DFT results

EAM (force field) run on TaWCu6 (space group P-6m2) finished: mean atomic volume = 12.5 A^3/atom
EAM (force field) run on CoNiCuAl3 (space group Amm2) finished: mean atomic volume = 13.3 A^3/atom
SevenNet-l3i5+D3(BJ) (machine-learned potential) run on Ti2N2Se (space group Cmc21) finished: mean atomic volume = 17.0 A^3/atom
SevenNet-l3i5 (machine-learned potential) run on RuPtCu2Al8 (space group C2), (001) in-plane biaxial strain of +1% finished: mean atomic volume = 15.6 A^3/atom